* PtCu2Co2 in R3m, rhombohedral: PBE heat of formation 0.10 eV atom⁻¹
* Al4Se3S in Cm, monoclinic: r2SCAN+rVV10 (remark: doubtful: it includes the strain energy of another functional's geometry) heat of formation -0.87 eV atom⁻¹
* Li6NbAsO8 in P2, monoclinic: PBEsol heat of formation -2.21 eV atom⁻¹
* TaVO5 in Pm, monoclinic: LDA heat of formation -2.83 eV atom⁻¹
* FeIr2Sn3 in Cmmm, orthorhombic: PBEsol heat of formation -0.12 eV atom⁻¹
* Sc2MgCdIn2O8 in Pm, monoclinic: PBEsol heat of formation -2.33 eV atom⁻¹
* hexagonal molybdenum phosphide: PW91 heat of formation -0.67 eV atom⁻¹
* HfGeO4 in I41/a: PBEsol heat of formation -2.67 eV atom⁻¹
* In2Sc4N3Sb3 in P3m1, trigonal: rVV10 heat of formation -0.62 eV atom⁻¹
* Ba3NiTa2O9 in P-3m1: r²SCAN heat of formation -3.09 eV atom⁻¹
* TaNb2Si6 in C222, orthorhombic: PBE heat of formation -0.53 eV atom⁻¹
* Nb3Pt2Al7 in Fmmm, orthorhombic: PBE (remark: doubtful: it includes the strain energy of another functional's geometry) heat of formation -0.35 eV atom⁻¹
* Zr2S3Te in R-3m, rhombohedral: LDA (remark: doubtful: it includes the strain energy of another functional's geometry) heat of formation -1.48 eV atom⁻¹
* As4SSe3I4 in Pm: PBEsol+D3(BJ) (remark: doubtful: it includes the strain energy of another functional's geometry) heat of formation -0.44 eV atom⁻¹
* Si8C7Ge in Pm: PET-OMat-S (machine-learned potential) heat of formation -0.05 eV atom⁻¹
* cesium lead bromide (CsPbBr3) in Amm2, orthorhombic: PET-MAD-S 1.6 (machine-learned potential) heat of formation -1.62 eV atom⁻¹
* Mn3Fe3Ga2 in C2/m, monoclinic: PET-OMat-S (machine-learned potential) heat of formation -0.07 eV atom⁻¹
* TiSiC2 in P3m1: optB88-vdW (remark: doubtful: it includes the strain energy of another functional's geometry) heat of formation -0.20 eV atom⁻¹
* Cs2Sn2Cl3Br3 in P4mm, tetragonal: PBE+D3 (remark: doubtful: it includes the strain energy of another functional's geometry) heat of formation -1.54 eV atom⁻¹
* In2AlAs3 in Pm, monoclinic: PBE (remark: doubtful: it includes the strain energy of another functional's geometry) heat of formation -0.31 eV atom⁻¹
* Ge2HfTiO6 in Fm-3m: r²SCAN heat of formation -2.24 eV atom⁻¹
* Ta3TiB4 in Pm-3m, cubic: PET-OMat-S (machine-learned potential) heat of formation -0.63 eV atom⁻¹
* In2Al3Sb5 in R3m, rhombohedral: PET-OMat-S (machine-learned potential) heat of formation -0.12 eV atom⁻¹
* γ-Na2Ti3Cl8: PET-MAD-S 1.6 (machine-learned potential) heat of formation -1.84 eV atom⁻¹
* ZnCNi3 in Pm-3m, cubic: LDA heat of formation -0.10 eV atom⁻¹
* Li2Mn2BiO6 in C2/m, monoclinic: PBE+U heat of formation -1.90 eV atom⁻¹
* WGeO4 in P4/mmm, tetragonal: PBEsol (remark: doubtful: it includes the strain energy of another functional's geometry) heat of formation -1.59 eV atom⁻¹
* SrSnS2 in Pmm2, orthorhombic: PW91 heat of formation -1.51 eV atom⁻¹
* NaLaPd10 in P6/mmm, hexagonal: optB88-vdW (remark: doubtful: it includes the strain energy of another functional's geometry) heat of formation -0.28 eV atom⁻¹
* CaFeCoAs2 in I-4m2, tetragonal: PBE heat of formation -0.57 eV atom⁻¹
* TaCoNiSi2 in I-4m2, tetragonal: PBEsol heat of formation -0.56 eV atom⁻¹
* Hf3Ta3Al6C10 in P-3m1, trigonal: PET-OMat-S (machine-learned potential) heat of formation -0.48 eV atom⁻¹